First-principles data

crystal	space group	system	theory	remark	result
CrFe₁₇Ga₆	C2	-	r2SCAN-L	doubtful	electronic density of states near the Fermi level (within about 0.4 eV) 0.675 states/eV per atom; spin polarization near the Fermi level -16.85 %; highest spin magnetic moment among all atomic sites 2.309 μ_B
Zn2STe	Cm	neutral Zn vacancy (site 5 of 6), 36-atom cell	DFT-LDA	-	total magnetic moment per cell 0.000 μ_B; highest spin magnetic moment among all atomic sites 0.000 μ_B
NiPd₇Cu₄Sn₄	P4̄3m	-	r²SCAN	-	volume per atom 15.2 Å3/atom
Hf₂Co₄Ga₃	C2/m	-	HSE	-	electronic density of states near the Fermi level (within about 0.2 eV) 0.252 states/eV per atom; spin polarization near the Fermi level -23.63 %; highest spin magnetic moment among all atomic sites 1.485 μ_B
Hf2Ir2CoNiAlGa	I212121	-	MACE-MPA-0 (machine-learned potential)	doubtful: it relaxed to a cell whose proportions differ from the given one's by over 8%	θD^el 235.6 K
SrCa3Ge2	Pmc21	(110) surface, 4.3 Å film	HSEsol+SOC	-	computed electronic band gap 0.00 eV
SrCaNb2O6	I-42m	(100) surface, 8.4 Å film	HSE	-	electron work function 2.58 eV
Cu2ZnSiS4	Pmn21	Pd substituting for Zn, 1 in 4	r²SCAN	-	energy of substitution 2.06 eV
Nb₂MoReSe₈	Pmm2	neutral antisite rhenium on the selenium sublattice (site 2 of 4), cell size N_atoms = 24	optB88-vdW	-	electronic density of states near the Fermi level (within about 0.4 eV) 0.386 states/eV per atom
RbHgBr₃(001) surface	C2/m	film 15.3 angstroms in thickness	GGA-PBEsol	-	EA 3.99 eV
HfTi₄Mo₃Si₈	Pmm2	-	WC	-	electronic density of states near the Fermi level (within about 0.4 eV) 0.575 states/eV per atom
silver thioarsenate	Pmn2₁	zinc incorporated on the arsenic sublattice, 1/4 substitution	r²SCAN	-	unit cell dimension a 7.819 Å; lattice parameter b 6.907 Å; unit-cell parameter c 6.657 Å; avg. dopant–NN distance (4 neighbors) 2.292 Å; volume change per atom -0.617 %
D03 Cu₃Al	-	hafnium incorporated on the aluminum sublattice, 1/8 substitution	MS-PBEl	doubtful: it includes the strain energy of another functional's geometry	energy of substitution 1.06 eV
Hf₂Se₃Te	P2/m	neutral lithium interstitial, cell size N_atoms = 24	vdW-DF-cx	-	computed electronic gap between occupied and empty levels 0.000 eV
Hf2Ni4ZnAl	P-3m1	(11-20) surface, 10.1 Å film	r2SCAN+rVV10	doubtful: it includes the strain energy of another functional's geometry	surface energy per unit area 2.41 J/m^2
CrPSe₄	P1̄	neutral selenium-site vacancy (site 2 of 4), cell size N_atoms = 36	TASK	-	computed largest spacing between adjacent energy levels near the Fermi level 0.594 eV; computed electronic gap between occupied and empty levels 0.594 eV
barium disilicide	R3̄m	arsenic incorporated on the silicon sublattice (site 2 of 2), 1/16 substitution	r²SCAN	-	unit cell dimension a 4.041 Å; unit-cell parameter c 33.87 Å; avg. dopant–NN distance (3 neighbors) 2.518 Å; volume change per atom 0.511 %
VSiC2	P3m1	Bi substituting for Si (site 2 of 3), 1 in 12	HSE12	-	electronic density of states near the Fermi level (within about 0.4 eV) 0.171 states/eV per atom
InSnTe	-	Ga substituting for Sn in a sheet, 1 in 8	HSE	doubtful: it includes the strain energy of another functional's geometry	energy of substitution 0.30 eV
GdCuO2	R-3m	(11-20) surface, 3.6 Å film	HSE	-	magnetic moment 1.75 Bohr magnetons per atom
Ag₄MoWO₈	F4̄3m	-	HSE	-	formation enthalpy -1.24 eV atom⁻¹
MgAgP	F4̄3m	neutral antisite phosphorus on the magnesium sublattice, cell size N_atoms = 24	GGA-PBEsol	doubtful	total magnetic moment per cell 0.407 μ_B; highest spin magnetic moment among all atomic sites 0.073 μ_B
Au3Al2	Pnma	In substituting for Au (next to 6 Al and 4 Au), 1 in 24	r2SCAN+SOC	doubtful: it includes the strain energy of another functional's geometry	energy of substitution 1.42 eV
PtPdGe₄	R3̄m	gold incorporated on the platinum sublattice, 1/4 substitution	GGA-PBEsol	-	electronic density of states near the Fermi level (within about 0.4 eV) 0.452 states/eV per atom
rock-salt neptunium arsenide	-	-	DFT-LDA	-	magnetic moment 1.84 Bohr magnetons per atom
BaPd₂SnSb(100) surface	P4/nmm	film 4.7 angstroms in thickness	HISS	-	electronic density of states near the Fermi level (within about 0.2 eV) 0.594 states/eV per atom
RhPd₂In₆(0001) surface	P3̄m1	film 10.8 angstroms in thickness	WC	-	electron work function 3.79 eV
LaTaGe	-	(100) film, about 8 Å thick (on the ordered crystal's own axes), with Y for the outermost La	GGA-PBEsol	-	electron work function 3.80 eV
Ca₂PdZn₄Si₃	P4̄m2	sodium incorporated on the calcium sublattice, 1/8 substitution	r²SCAN	-	unit cell dimension a 4.075 Å; unit-cell parameter c 10.67 Å; avg. dopant–NN distance (16 neighbors) 3.239 Å; volume change per atom -0.042 %
AuGa	-	(101̄0) slab, ca. 10 Å thick, outermost gallium exchanged for indium	HSEsol+SOC	-	electronic density of states near the Fermi level (within about 0.2 eV) 0.338 states/eV per atom
Sr2ZnGa2	C2/m	neutral Zn vacancy, 30-atom cell, from the pure elements	HSE	doubtful: it includes the strain energy of another functional's geometry	defect formation energy 1.04 eV
MgLa₂HfO₆	P2₁/c	nitrogen incorporated on the oxygen sublattice (site 1 of 3), 1/24 substitution	r2SCAN+rVV10	-	total magnetic moment per cell 1 μ_B; highest spin magnetic moment among all atomic sites 0.692 μ_B